A freestanding sheet of Bi3 S2 Sb1 Se3 Te1 (Cm, monoclinic) (1 monolayer) was studied in r²SCAN+D3(BJ), where its cleavage energy Ecl equals 0.32 J/m^2.
Within rSCAN, Cd1 O1 (110) (F-43m, cubic) (9.0 Å thick film) is found to have an ionization energy of 5.88 eV.
N-melilite La2Si3N4O3 (100) (7.8 Å thick film) was studied in WC, where its calculated smallest direct gap equals 1.753 eV.
Within PBE, Ga_{Al} in Al2 Ca1 Ge2 (P-3m1, trigonal) (1/12 substitution) is found to have an electronic DOS in a window of about ±0.4 eV centered on the Fermi energy of 0.131 states/eV per atom.